crystal & case & theory & remark & result \\
\hline
uncoated beta-Ga$_{2}$O$_{3}$(010) & ordered monolayer of the thiol C6H6S (R-SH → RS* + H*, R = phenyl, H* on a surface anion), surface density 2.91 molecules per nm², 2 in each cell & optB88-vdW on rev-vdW-DF2 geometries & this kind of calculation missed its lab check; such changes were mostly too negative & change in work function after coating, taken as the vacuum-level step with band bending neglected -1.08 eV \\
adsorbate-free anatase TiO$_{2}$(101) & ordered monolayer of the phosphonic acid C11H23O3P (R-PO(OH)2 → RPO3H* + H*, R = undec-10-enyl, H* on a surface anion), surface density 3.45 molecules per nm², 2 in each cell & rev-vdW-DF2 & this kind of calculation missed its lab check; such changes were mostly too negative & change in work function after coating, taken as the vacuum-level step with band bending neglected -0.92 eV \\
clean wurtzite ZnO(10$\bar{1}$0) slab & ordered monolayer of the alcohol C12H26O (R-OH → RO* + H*, R = dodecyl, H* on a surface anion), surface density 3.98 molecules per nm², 2 in each cell & BEEF-vdW on rev-vdW-DF2 geometries & this kind of calculation missed its lab check; such changes were mostly too negative; protons moved, so the layer isn't quite the equation's product & change in work function after coating, taken as the vacuum-level step with band bending neglected -0.92 eV \\
unmodified silver (111) & ordered monolayer of the sulfonic acid C10H5F17O3S (R-SO3H → RSO3* + ½ H2, R = 1H,1H,2H,2H-perfluorodecyl), surface density 2.32 molecules per nm², 1 in each cell & rev-vdW-DF2 & this kind of calculation missed its lab check; such changes were mostly too negative & work function change upon coating 0.82 eV \\
unmodified aluminum (111) & ordered monolayer of the phosphonic acid C6H2F5O3P (R-PO(OH)2 → RPO3H* + ½ H2, R = pentafluorophenyl), surface density 4.15 molecules per nm², 2 in each cell & optB88-vdW on rev-vdW-DF2 geometries & this kind of calculation missed its lab check; such changes were mostly too negative; noisy by about 0.05 eV; a thicker slab binds a little more weakly & work function change upon coating -0.17 eV \\
bare GaN(10$\bar{1}$0) surface & ordered monolayer of the amine C8H19N (R-NH2 → RNH2*, R = octyl), surface density 3.04 molecules per nm², 1 in each cell & rev-vdW-DF2 & this kind of calculation missed its lab check; such changes were mostly too negative; protons moved, so the layer isn't quite the equation's product & change in work function after coating, taken as the vacuum-level step with band bending neglected -0.76 eV \\
unmodified gold (111) & ordered monolayer of the alkyne C12H5F17 (R-C≡CH → RCC* + ½ H2, R = 1H,1H,2H,2H-perfluorodecyl), surface density 2.29 molecules per nm², 1 in each cell & BEEF-vdW on rev-vdW-DF2 geometries & this kind of calculation missed its lab check; such changes were mostly too negative; without the herringbone reconstruction & work function change upon coating -0.51 eV \\
α-quartz SiO$_{2}$(0001) surface with a geminal silanol density of 9.7 nm⁻² & ordered monolayer of the aminosilane C10H12F5NSi (O-H* + R-SiMe2(NMe2) → O-SiMe2R* + HNMe2, R = pentafluorophenyl), surface density 3.25 molecules per nm², 2 in each cell & optB88-vdW on rev-vdW-DF2 geometries & this kind of calculation missed its lab check; such changes were mostly too negative; includes a rearrangement of the surface & change in work function after coating, taken as the vacuum-level step with band bending neglected 0.09 eV \\